DFT results

1. NH adsorbed on (110)-oriented, Al/Ni-terminated NiAl after prior adsorption of 5.3 Al(CH₃) per nm², 0.94 nm² surface supercell: rev-vdW-DF2 (remark: an adsorbed state may be short-lived) shortest adsorbate-to-substrate N–Ni bond distance 2.01 angstrom, shortest adsorbate-to-substrate N–Al bond distance 2.01 angstrom, d(N–H) in the adsorbate 1.03 angstrom